Computed values

[r2SCAN molecular dynamics] initially bare cubic TaN(100), then modified (added F: 1.3 per nm²), recoil ejection of F from the surface, kick along the outward normal to the F atom, which has 1 F-Ta bond to the surface and is outermost, 0.77 nm² cell at 0 K, one trajectory after a recoil of 6.29 eV (remark: the fragment may still share charge with the slab where its flight was stopped): m(F) within the atomic spheres at t = 7 fs = 0.00 μB, m(F) within the atomic spheres at t = 15.13 fs = 0.00 μB, m(F) within the atomic spheres at t = 23.03 fs = 0.00 μB, m(F) within the atomic spheres at t = 33.92 fs = 0.23 μB, m(F) within the atomic spheres at t = 46.02 fs = 0.33 μB